Q: What does rev-vdW-DF2 give for an ordered monolayer of the phosphonic acid C8H19O3P (R-PO(OH)2 → RPO3H* + ½ H2, R = octyl) on bare Cu(111) (remark: not checked against measurements; a small difference, which magnifies errors)?
A: The reaction energy per added molecule (on going from 3.64 to 4.55 per nm², negative if favourable) is -2.1 eV and the reaction energy per added molecule (on going from 4.55 to 5.21 per nm², negative if favourable) is -1.4 eV.

Task: estimate the rev-vdW-DF2//r²SCAN+rVV10 result for an inhibitor layer of trimethoxy(phenyl)silane (bound by SiPh(OMe)3 + H* → SiC8H11O2* + CH4O) on methylated amorphous SiO2 (a model of SiOCH), with 2.8 Si-CH3 and 1.4 OH per nm² (1.45 nm² cell) (remark: r2SCAN+rVV10 missed its lab check on layers' densities and losses; another form might fill its gaps; one patch of a glass that a learned potential made; the slab may have a lower form; this layer may not form).
Answer: reaction energy per added molecule (from 0 to 0.7 per nm²) -0.67 eV and reaction energy per added molecule (from 0.7 to 1.4 per nm²) 0.50 eV

Q: What does optB88-vdW on rev-vdW-DF2 geometries give for an ordered monolayer of the silanetriol C11H26O4Si (O-H* + R-Si(OH)3 → O-Si(OH)2R* + H2O, R = 11-hydroxyundecyl) on hydroxyl-covered (0001) plane of α-phase Al$_{2}$O$_{3}$ with 15.3 × 10¹⁴ bridging OH groups per cm² (remark: not checked against measurements; the silanes aren't cross-linked; a small difference, which magnifies errors)?
A: The reaction energy per added molecule (on going from 3.41 to 5.11 per nm², negative if favourable) is -0.6 eV.

Task: estimate the r²SCAN+rVV10 on rev-vdW-DF2 geometries result for an ordered monolayer of the sulfonic acid C8H18O3S (R-SO3H → RSO3* + H*, R = octyl, H* on a surface anion) on bare (001)-oriented monoclinic HfO$_{2}$ surface (remark: not checked against measurements; a small difference, which magnifies errors; at one density or more, includes a rearrangement of the surface).
Answer: reaction energy per added molecule (on going from 2.53 to 3.79 per nm², negative if favourable) -3.6 eV

Q: What does rev-vdW-DF2//r²SCAN+rVV10 give for an inhibitor layer of phenol (bound by phenol → C6H5O* + ½ H2) on bare Mo(110) (1.54 nm² cell) (remark: r2SCAN+rVV10 missed its lab check on layers' densities and losses)?
A: The reaction energy per added molecule (from 0 to 0.7 per nm²) is -3.04 eV, the reaction energy per added molecule (from 0.7 to 1.3 per nm²) is -3.04 eV, the reaction energy per added molecule (from 1.3 to 2 per nm²) is -3.61 eV and the reaction energy per added molecule (from 2 to 2.6 per nm²) is -2.71 eV.